{"compound": "Cu2SiTe3", "space_group": "Cc", "method": "r2SCAN meta-GGA", "theoretical density [g/cc]": 5.73, "energy above the convex hull of competing phases [meV/atom]": 23, "cohesive energy of the solid [eV per atom]": 3.32, "observed": "Cu2SiTe3 (cubic or tetragonal): density 5.47 g/cm³ (300 K)"}
{"compound": "Sc9O5Te5", "space_group": "P4/n", "method": "r2SCAN+rVV10", "theoretical density [g/cc]": 5.26, "energy above the convex hull of competing phases [meV/atom]": 88, "cohesive energy of the solid [eV per atom]": 5.75, "electronic density of states at the Fermi level N(EF) [per eV per atom]": 0.52}
{"compound": "Sc8As4S3", "space_group": "C2/m", "method": "r2SCAN meta-GGA", "theoretical density [g/cc]": 4.15, "energy above the convex hull of competing phases [meV/atom]": 39, "cohesive energy of the solid [eV per atom]": 5.19, "electronic density of states at the Fermi level N(EF) [per eV per atom]": 0.47}
{"compound": "Sr6YSc(BO3)6", "space_group": "R-3", "method": "r2SCAN meta-GGA", "theoretical density [g/cc]": 4.19, "energy above the convex hull of competing phases [meV/atom]": -9, "cohesive energy of the solid [eV per atom]": 6.54}
{"compound": "Ni4Si5", "space_group": "P63/mmc", "system": "spin polarization neglected", "method": "r2SCAN meta-GGA", "theoretical density [g/cc]": 5.44, "cohesive energy of the solid [eV per atom]": 5.02, "electronic density of states at the Fermi level N(EF) [per eV per atom]": 0.314}
{"compound": "kesterite Cu2CdSnSe4", "method": "r2SCAN+rVV10", "theoretical density [g/cc]": 5.79, "energy above the convex hull of competing phases [meV/atom]": 13, "cohesive energy of the solid [eV per atom]": 3.41, "electronic density of states at the Fermi level N(EF) [per eV per atom]": 0.00, "observed": "Cu2CdSnSe4 (tetragonal, I-42m): density 5.78 g/cm³ (calculated from X-ray cell)"}
{"compound": "Ge4(CO3)Cl6·H2O", "space_group": "P21/m", "method": "r2SCAN+rVV10", "theoretical density [g/cc]": 3.23, "energy above the convex hull of competing phases [meV/atom]": 164, "cohesive energy of the solid [eV per atom]": 3.87}
{"compound": "ScCd2", "space_group": "Cmcm", "method": "r2SCAN meta-GGA", "theoretical density [g/cc]": 6.92, "energy above the convex hull of competing phases [meV/atom]": 142, "cohesive energy of the solid [eV per atom]": 2.19, "electronic density of states at the Fermi level N(EF) [per eV per atom]": 0.35}
{"compound": "PdCrTe4", "space_group": "P2/m", "method": "r2SCAN meta-GGA", "theoretical density [g/cc]": 7.04, "energy above the convex hull of competing phases [meV/atom]": 14, "cohesive energy of the solid [eV per atom]": 3.12, "electronic density of states at the Fermi level N(EF) [per eV per atom]": 0.35}
{"compound": "NiCoTe2", "space_group": "P-3m1", "method": "r2SCAN meta-GGA", "theoretical density [g/cc]": 8.32, "energy above the convex hull of competing phases [meV/atom]": 114, "cohesive energy of the solid [eV per atom]": 3.55, "electronic density of states at the Fermi level N(EF) [per eV per atom]": 0.74}
{"compound": "CdZn3O4", "space_group": "Pmn21", "method": "r2SCAN meta-GGA", "theoretical density [g/cc]": 6.05, "energy above the convex hull of competing phases [meV/atom]": 25, "cohesive energy of the solid [eV per atom]": 3.62}
{"compound": "BaRh4Sb12", "space_group": "Im-3", "method": "r2SCAN+rVV10", "theoretical density [g/cc]": 8.07, "energy above the convex hull of competing phases [meV/atom]": 12, "cohesive energy of the solid [eV per atom]": 3.98, "electronic density of states at the Fermi level N(EF) [per eV per atom]": 0.46}